First-principles data

SrZrO3 perovskite, 2 K_Sr + 1 V_O per 8 f.u., most favorable arrangement found, cell and ions relaxed, space group Pm, pseudo-cubic axes with a ≤ b ≤ c, monodomain fixed-strain response at 0 K; r2SCAN+rVV10 with PBEsol's Born charges and ε∞ (remark: this method missed its lab check; the cell is polar, so this may be a frozen ferroelectric's response); lowest principal static permittivity 29.9; middle principal static permittivity 31.6; highest principal static permittivity 35.4
perovskite GdScO3, (111) film at 0% biaxial strain, space group P21/c, pseudocubic axes a ≤ b ≤ c, single domain at 0 K and fixed strain; r2SCAN+rVV10 with PBEsol's Born charges and ε∞ (remark: not checked against measurements; functionals give different space groups); lowest principal static permittivity 22.8; middle principal static permittivity 29.1; highest principal static permittivity 31.5
BaTiO3–BaSnO3 perovskite superlattice with (111) orientation, cation planes per layer: 2/2, cell: stress-free, space group: R-3m, axes: pseudocubic a ≤ b ≤ c, T: 0 K, single domain, constant strain; DFT-LDA (remark: the same calculation in r2SCAN+rVV10 missed its lab check); lowest principal static permittivity 37.2; middle principal static permittivity 102; highest principal static permittivity 102
perovskite (SrHfO3)_8 cell with In occupying 1 and Nb occupying 1 of the Hf positions, most stable configuration found, fully relaxed (zero stress), space group P-1, a ≤ b ≤ c in pseudocubic setting, single domain, clamped, 0 K; r2SCAN+rVV10 with PBEsol's Born charges and ε∞ (remark: this method missed its lab check); lowest principal static permittivity 26.2; middle principal static permittivity 34.4; highest principal static permittivity 35.1
Y/P co-substituted anatase TiO2 with 1 Y and 1 P on the Ti sublattice per 16 f.u., most stable ordering found, relaxed to zero stress, space group Pm, a ≤ b in the parent anatase cell, single domain at 0 K, clamped lattice; DFT-LDA (remark: the same calculation in r2SCAN+rVV10 missed its lab check; the cell is polar, so this may be a frozen ferroelectric's response); lowest principal static permittivity 22.5; middle principal static permittivity 49.3; highest principal static permittivity 59.1
(Ti_Mg)_2(Li_Mg)_4 in rock-salt MgO, 16-f.u. cell, most stable configuration found, fully relaxed (zero stress), space group C2/m, a ≤ b ≤ c in pseudocubic setting, single domain, clamped, 0 K; GGA-PBEsol (remark: the same calculation in r2SCAN+rVV10 missed its lab check; r2SCAN+rVV10 misses the rise in permittivity seen in real (Be,Mg)O films); lowest principal static permittivity 14.7; middle principal static permittivity 14.8; highest principal static permittivity 17.6
Ruddlesden-Popper Sr4Ti3O10 with 2 Ca for Sr in 2 formula units, lowest arrangement found, stress-free, space group Pc, the ideal Ruddlesden-Popper cell's axes a ≤ b, single domain at 0 K and fixed strain; DFT-LDA (remark: the same calculation in r2SCAN+rVV10 missed its lab check; the Ruddlesden-Popper cell can't hold tilts that may lower it; the cell is polar, so this may be a frozen ferroelectric's response); lowest principal static permittivity 34.9; middle principal static permittivity 99.4; highest principal static permittivity 119
(Al, Mo) co-doped rutile TiO2 with 2 Al and 1 Mo on Ti sites in 8 formula units, most stable configuration found, fully relaxed cell, orthorhombic Imm2, parent rutile axes with a ≤ b, monodomain, constant strain, T = 0 K; r2SCAN+rVV10 with PBEsol's Born charges and ε∞ (remark: this method missed its lab check; another form of the cell is lower in this method; functionals give different space groups; the cell is polar, so this may be a frozen ferroelectric's response; undoped rutile TiO2 comes out much too soft); lowest principal static permittivity 29.3; middle principal static permittivity 58.9; highest principal static permittivity 167
K/Nb co-doped perovskite BaTiO3 (4 K_Ba + 4 Nb_Ti per 8 f.u.), single special quasirandom structure, zero stress, SG Cc, pseudocubic a ≤ b ≤ c, monodomain, 0 K, clamped; GGA-PBEsol (remark: the same calculation in r2SCAN+rVV10 missed its lab check; the cell is polar, so this may be a frozen ferroelectric's response); lowest principal static permittivity 138; middle principal static permittivity 156; highest principal static permittivity 161
Ruddlesden-Popper phase Sr4Hf3O10, film orientation: (001), biaxial strain: 0%, SG: P21/c, axes: ideal RP cell, a ≤ b, T: 0 K, single domain, constant strain; r2SCAN+rVV10 with PBEsol's Born charges and ε∞ (remark: not checked against measurements; the Ruddlesden-Popper cell can't hold tilts that may lower it); lowest principal static permittivity 18.9; middle principal static permittivity 23.8; highest principal static permittivity 32.1